Calculated properties

According to r2SCAN meta-GGA, Au2CuSn in R3m (-1.5% biaxial strain in the (10-10) plane) (remark: without LO-TO splitting) has a highest-frequency Γ mode without LO–TO splitting of 179 cm^-1.
According to r²SCAN+D3(BJ), AsCaClHg in R-3m (remark: without LO-TO splitting) has a highest-frequency Γ mode without LO–TO splitting of 241 cm^-1.